Calculated properties

chlorine interstitial defect in amorphous In-Ga-Zn oxide of metal composition In:Ga:Zn = 1:2:1, at a site where it rests at charge -1 as a chloride ion, with Cl bonded to Zn at 2.30 Å, In at 2.94 Å, Fermi level at the conduction band minimum, against ½Cl2; HISS (remark: a learned potential made the glass; not checked against measurements; one site in one model); energy required to form the defect in charge state -1 -0.38 eV
CHC(O)CHC(C)O adsorbate on Mo(111); r2SCAN+rVV10//rev-vdW-DF2 (remark: the same calculation in rev-vdW-DF2 missed its lab check); formation energy relative to CH$_4$(g), H$_2$O(g) and H$_2$(g) 4.25 eV
C interstitial near the SiO$_2$/4H-SiC(11$\bar{2}$0) interface, 0.9 Å into the 4H-SiC from interface 1, bonded to 1 C + 2 Si at charge +2, bonded to 1 C + 3 Si at charge -2, Fermi level at the VBM of 4H-SiC, against graphite; HSE06 hybrid DFT (remark: one site in one model; a lower state of another sort isn't counted; the defect moves or rebonds away from this site; not checked against measurements); formation energy of the 0 charge state 2.94 eV
Al(acac)(CH3) adsorbed on Al-terminated RuAl(100), acac: acetylacetonate; r2SCAN+rVV10//rev-vdW-DF2 (remark: the same calculation in rev-vdW-DF2 missed its lab check); ΔE$_{form}$ (ref. Al(s), CH$_4$(g), H$_2$O(g), H$_2$(g)) 2.57 eV
acac adsorbed on Ru(0001), acac: acetylacetonate; RPBE//rev-vdW-DF2 (remark: the same calculation in rev-vdW-DF2 missed its lab check); formation energy relative to CH$_4$(g), H$_2$O(g) and H$_2$(g) 6.27 eV
missing O atom near the interface of amorphous HfO$_2$ with amorphous InGa$_3$Zn$_2$O$_8$, 5.0 Å into the amorphous InGa3Zn2O8 from interface 2, at a site bonded to 2 Ga + 1 In, Fermi level at the VBM of amorphous InGa3Zn2O8, against O2 molecules; HSE06 hybrid DFT (remark: one site in one model; not checked against measurements); formation energy of the 0 charge state 3.83 eV
Pt(CH2CHCH2)(CH2CHCH) adsorbed on Si-terminated PtSi(011) (axes b < a < c); r2SCAN+rVV10//rev-vdW-DF2 (remark: the same calculation in rev-vdW-DF2 missed its lab check); formation energy, ΔE$_{form}$, using solid Pt, CH$_4$ gas and H$_2$ gas as references 4.26 eV
O* on Ir(211) with 3.7 pre-adsorbed O* per nm², 1.09 nm² cell; r2SCAN+rVV10//rev-vdW-DF2 (remark: the same calculation in rev-vdW-DF2 missed its lab check on clean surfaces); ΔE$_f$ [H$_2$O(g)/H$_2$(g) reference] 0.86 eV; adsorption energy relative to that on the clean surface (positive = destabilized) 1.09 eV
CH$_3$C(O)CHC(CH$_2$)O adsorbed on the Ni/Si termination of NiSi(111); optB88-vdW//rev-vdW-DF2 (remark: the same calculation in rev-vdW-DF2 missed its lab check); formation energy relative to CH$_4$(g), H$_2$O(g) and H$_2$(g) 3.27 eV
Cl on O's site in amorphous In-Zn oxide (In:Zn = 1:1), at an O site originally bonded to In at 2.10 Å, In at 2.14 Å, In at 2.17 Å, In at 2.18 Å, Fermi level at the conduction band minimum, against ½Cl2 and ½O2; r2SCAN meta-GGA (remark: a learned potential made the glass; not checked against measurements; one site in one model); energy required to form the defect in charge state +1 1.43 eV
oxygen interstitial defect in amorphous In-Ga-Zn oxide of metal composition In:Ga:Zn = 2:1:2, at a site where it rests at charge 0 as a peroxide ion, with O bonded to Zn at 2.00 Å, In at 2.14 Å, and O bonded to Zn at 1.93 Å, In at 2.27 Å, Fermi level at the conduction band minimum, against ½O2; HISS (remark: a learned potential made the glass; not checked against measurements, and a related check on crystals missed; one site in one model); energy required to form the defect in charge state 0 0.47 eV; energy required to form the defect in charge state -2 -1.13 eV
CCNH2 adsorbed on Co(0001); optB88-vdW//rev-vdW-DF2 (remark: the same calculation in rev-vdW-DF2 missed its lab check); formation energy relative to CH$_4$(g), NH$_3$(g) and H$_2$(g) 2.81 eV
F at an interstitial site in amorphous In-Ga oxide (In:Ga = 1:5 at. ratio), mean over sites, Fermi level at the conduction band minimum, against ½F2; HSE06 hybrid DFT (remark: a learned potential made the glass; not checked against measurements); energy required to form the defect in charge state -1 -3.31 eV
SiCl$_2$SiCl$_3$ on the Mo/Si-terminated (110) surface of tetragonal MoSi$_2$; RPBE//rev-vdW-DF2 (remark: the same calculation in rev-vdW-DF2 missed its lab check); formation energy relative to HCl(g), SiH$_4$(g) and H$_2$(g) -4.07 eV
a-InGaZnO (In:Ga:Zn = 1:4:1) with one O atom replaced by F, at an O site originally bonded to Ga at 1.88 Å, Ga at 1.89 Å, Ga at 2.00 Å, Fermi level at the conduction band minimum, against ½F2 and ½O2; HSE06 hybrid DFT (remark: a learned potential made the glass; not checked against measurements; one site in one model; may include the glass's own relaxation; includes a lasting rearrangement of the glass); energy required to form the defect in charge state +1 -0.35 eV
a Ga vacancy near the interface of Al2O3 on GaN(0001), 3.4 Å into the GaN from interface 1, the Ga face, (0001), of GaN against Al2O3, at a site bonded to 4 N, Fermi level at the VBM of GaN, against α-Ga; HSE06 hybrid DFT (remark: one site in one model; the defect moves or rebonds away from this site; includes a wider rearrangement of the stack; a hybrid's energy for a metal is a doubtful reference; not checked against measurements); formation energy of the +1 charge state 6.38 eV
O-site F in amorphous Ga-Zn mixed oxide ([Ga]:[Zn] = 2:1), at an O site originally bonded to Ga at 1.81 Å, Ga at 1.88 Å, Zn at 1.99 Å, Fermi level at the conduction band minimum, against ½F2 and ½O2; HISS (remark: a learned potential made the glass; not checked against measurements; one site in one model); energy required to form the defect in charge state +1 0.52 eV; energy required to form the defect in charge state -1 -0.07 eV
Ti(N(CH3)2)Cl adsorbed on Si-terminated C54-TiSi2(111); r2SCAN+rVV10//rev-vdW-DF2 (remark: the same calculation in rev-vdW-DF2 missed its lab check); formation energy referenced to solid Ti and gas-phase CH$_4$, NH$_3$, HCl and H$_2$ -1.35 eV
Cp adsorbed on Si-terminated NbSi2(10-12); rev-vdW-DF2 (remark: this method missed its lab check); ΔE$_f$ [CH$_4$(g)/H$_2$(g) reference] 5.09 eV
adsorbed Ta(CH$_3$OH)(CH$_3$O)$_2$(NH$_2$) on ε-TaN(10$\bar{1}$1) (N termination); optB88-vdW//rev-vdW-DF2 (remark: the same calculation in rev-vdW-DF2 missed its lab check); formation energy referenced to solid Ta and gas-phase CH$_4$, H$_2$O, NH$_3$ and H$_2$ -2.79 eV
CH$_2$N(CH$_2$)NH$_2$ adsorbate on Cu(111); rev-vdW-DF2 (remark: this method missed its lab check); formation energy relative to CH$_4$(g), NH$_3$(g) and H$_2$(g) 3.95 eV
CH$_2$CCH adsorption on Ru/Si-terminated CsCl-type RuSi(110); optB88-vdW//rev-vdW-DF2 (remark: the same calculation in rev-vdW-DF2 missed its lab check); ΔE$_f$ [CH$_4$(g)/H$_2$(g) reference] 3.70 eV
AlHF adspecies on the Al termination of Al$_3$Ta(110); r2SCAN+rVV10//rev-vdW-DF2 (remark: the same calculation in rev-vdW-DF2 missed its lab check); formation energy referenced to solid aluminum and HF gas -1.98 eV
Nb (Im$\bar{3}$m, no. 229), neutral single vacancy (V$_{Nb}$); r2SCAN meta-GGA (remark: not checked against measurements); E$_{form}$ 2.79 eV
NH(ad) on Rh(111) precovered with the same species at an areal density of 7.9 nm⁻², 1.01 nm² cell; optB88-vdW//rev-vdW-DF2 (remark: the same calculation in rev-vdW-DF2 missed its lab check on clean surfaces); ΔE$_f$ [NH$_3$(g)/H$_2$(g) reference] 1.23 eV; adsorption energy relative to that on the clean surface (positive = destabilized) 1.48 eV
SiHOC(CH$_3$)(CHC(CH$_3$)(O)) on the Co/Si-terminated CoSi$_2$(110) surface; optB88-vdW//rev-vdW-DF2 (remark: the same calculation in rev-vdW-DF2 missed its lab check); formation energy ΔE$_f$ with respect to gaseous CH$_4$, H$_2$O, SiH$_4$ and H$_2$ 2.93 eV
adsorbed CH$_3$NC on the Al-terminated γ-TiAl(110) surface; r2SCAN+rVV10//rev-vdW-DF2 (remark: the same calculation in rev-vdW-DF2 missed its lab check; the slab's lower magnetic state isn't used); formation energy relative to CH$_4$(g), NH$_3$(g) and H$_2$(g) 2.20 eV
cyclo[CCCHCHCH] adsorbed on Mo/N-terminated β-Mo2N(001); RPBE//rev-vdW-DF2 (remark: the same calculation in rev-vdW-DF2 missed its lab check); ΔE$_f$ [CH$_4$(g)/H$_2$(g) reference] 6.26 eV
acac adsorbed on Al-terminated θ-CuAl2(001), acac: acetylacetonate; rev-vdW-DF2 (remark: this method missed its lab check; the surface itself rearranges); formation energy relative to CH$_4$(g), H$_2$O(g) and H$_2$(g) 2.55 eV
oxygen vacancy near the Al$_2$O$_3$/Al$_{0.25}$Ga$_{0.75}$N(0001) interface, 0.8 Å into the amorphous Al2O3 from interface 1, the Ga face, (0001), of Al0.25Ga0.75N against Al2O3, at a site bonded to 2 Al + 1 Ga, Fermi level at the VBM of Al0.25Ga0.75N, against O2 molecules; r2SCAN meta-GGA (remark: one site in one model; not checked against measurements); formation energy of the +1 charge state 3.73 eV; formation energy of the 0 charge state 5.47 eV
fluorine interstitial defect in amorphous In-Ga-Zn oxide of metal composition In:Ga:Zn = 2:1:3, at a site where it rests at charge -1 as a fluoride ion, with F bonded to Zn at 1.99 Å, Zn at 2.00 Å, Zn at 2.34 Å, Zn at 2.36 Å, Fermi level at the conduction band minimum, against ½F2; HSE06 hybrid DFT (remark: a learned potential made the glass; not checked against measurements; one site in one model; includes a lasting rearrangement of the glass); energy required to form the defect in charge state -1 -2.73 eV
atomic silicon adsorbed on tungsten (110); RPBE//rev-vdW-DF2 (remark: the same calculation in rev-vdW-DF2 missed its lab check); ΔE$_f$ [SiH$_4$(g)/H$_2$(g) reference] -1.03 eV